diffusion Monte Carlo on cohesion (with LDA's fixed nodes, against r2SCAN+rVV10) gives orthorhombic BeCsTe<sub>3</sub>Y (Cmcm) a DMC correction to E<sub>coh</sub> of -0.12 eV/atom. diffusion Monte Carlo on cohesion (with LDA's fixed nodes, against r2SCAN+rVV10) gives SrSiF6 (R-3m) a DMC correction to E<sub>coh</sub> of -0.05 eV/atom. diffusion Monte Carlo on cohesion (with LDA's fixed nodes, against r2SCAN+rVV10) gives half-Heusler LiMgSb a DMC correction to E<sub>coh</sub> of -0.15 eV/atom. diffusion Monte Carlo on cohesion (with LDA's fixed nodes, against r2SCAN+rVV10) predicts that K2PtCl6-type rubidium hexachlorotellurate(IV) has a DMC correction to E<sub>coh</sub> of -0.15 eV/atom. diffusion Monte Carlo on cohesion (with LDA's fixed nodes, against r2SCAN) predicts that Mg2BN2Br (C2/c) has a DMC correction to E<sub>coh</sub> of -0.06 eV/atom. diffusion Monte Carlo on cohesion (with LDA's fixed nodes, against r2SCAN) predicts that Sr2Mg2P3 (C2/m) has a DMC correction to E<sub>coh</sub> of -0.07 eV/atom. diffusion Monte Carlo on cohesion (with LDA's fixed nodes, against r2SCAN) gives RbCO2F (Pnma) a DMC correction to E<sub>coh</sub> of -0.03 eV/atom. diffusion Monte Carlo on cohesion (with LDA's fixed nodes, against r2SCAN) gives trigonal BaCa<sub>2</sub>P<sub>2</sub> (P-3m1) a DMC correction to E<sub>coh</sub> of -0.10 eV/atom.